VSn3S8 in R-3m, rhombohedral by PET-OMat-S (machine-learned potential) => enthalpy of formation -0.4 eV/atom